Zn2MnNaF7 [Imma] / PBE+U / volume: 12.7 Å3/atom
ScZnInO4 [R3m] / PBEsol+U / volume: 12.4 Å3/atom
Ge4SnS3Te2 [I4mm] / DFT-PBE / volume: 25.7 Å3/atom
GeBi2Sb2Te7 [P3m1], -3% isotropic strain within the (0001) plane / DFT (LDA) / volume: 29.4 Å3/atom
WMo3Se8 [P-6m2], -0.5% uniaxial strain along [1-100] / PET-MAD-S 1.6+D3(BJ) (machine-learned potential) / volume: 20.7 Å3/atom
HgAgS [Cmcm] / AM05 / volume: 24.7 Å3/atom
NbTi4N5 [R-3m], +0.75% [11-20] uniaxial strain / PET-MAD-S 1.6 (machine-learned potential) / volume: 9.8 Å3/atom
Ca2HfMnBi4 [P-4m2], +1.5% biaxial strain in the (001) plane / SevenNet-0 (machine-learned potential) / volume: 29.3 Å3/atom